DFT results

RhLaH$_{6}$ (R-3m) | revM06 | calculated minimum direct band gap 4.967 eV